Calculated properties

C2HoLiO6 (#148)
functional: DFT (r2SCAN)
average volume per atom: 10.5 Å³ per atom

SrRhIrAs2 (I-4m2)
functional: DFT (r2SCAN)
average volume per atom: 20.1 Å³ per atom